Simulation summary

Calculations on a single S adatom on Ag(111) with r²SCAN+rVV10 yield a distance to the nearest Ag atom (at its lowest site) of 2.44 Å, a height above the clean surface's outermost atom (at its lowest site) of 1.72 Å, a Bader charge (at its lowest site) of -0.61 e, a magnitude of its Hirshfeld spin moment (at its lowest site) of 0.00 μB and an energy in the hcp hollow less that in the fcc hollow of 0.072 eV.